Eu6 Np1 O12 in R-3, #148 / r²SCAN / C15: 1.0 GPa
SrAg2InSn in Imm2 / r²SCAN / C44: 13.7 GPa / C55: 14.3 GPa / C66: 12.1 GPa
Ca4 Pt1 Rh1 in C2/c, #15 / r²SCAN / C11: 78.7 GPa / C12: 19.6 GPa / C13: 23.9 GPa / C22: 74.9 GPa / C23: 26.1 GPa / C33: 81.1 GPa
Fe5Ir7 in Cmmm / r²SCAN / C11: 477 GPa / C12: 112 GPa / C13: 196 GPa / C22: 489 GPa / C23: 194 GPa / C33: 397 GPa